Co_Si in 4H-silicon carbide (4H polytype, charge -2, spin 3/2, on the hexagonal site of Si, about C3v symmetry, nucleus: C with 3 Si at 1.82 to 1.83 Å and 1 Co at 2.02 Å, 2.02 Å from the atom with the most spin, mean of 3 alike) was studied in PBEsol on HSE06 geometries, where its isotropic ¹³C hyperfine coupling constant equals 1.10 MHz, its b(¹³C) (where A∥ = a + 2b) equals 3.13 MHz and its Voronoi atomic spin population ρ equals 0.116 electrons.
F on C's site in C in Fd-3m (charge +2, spin 1/2, about C3v symmetry, nucleus: C with 1 F at 1.46 Å and 3 C at 1.51 Å, 2.93 Å from the atom with the most spin) was studied in PBEsol on HSE06 geometries, where its isotropic ¹³C hyperfine coupling constant equals 8.89 MHz, its b(¹³C) (where A∥ = a + 2b) equals 6.11 MHz and its Voronoi atomic spin population ρ equals 0.046 electrons.